First-principles data

Formula; Space group; Theory; Magnitude of the largest Ce magnetic moment within atomic spheres [μ_B]
FrCe(SO4)2; No. 147; HSE06; 0.94